DFT results

Crystal; Symmetry; System; Theory; Remark; Result
Pt2CuAl5; Pm; -1.5% biaxial strain in the (010) plane; PET-OMAD-S (machine-learned potential); doubtful: it relaxed to a cell whose proportions differ from the given one's by over 8%; "strain energy E_s 3.368 meV per atom; half-trace of the in-plane stress tensor (compression negative) -2.336 GPa"
ZrTi5C2N2; C2; -; WC; doubtful: it includes the strain energy of another functional's geometry; ΔH_f -1.1 eV atom⁻¹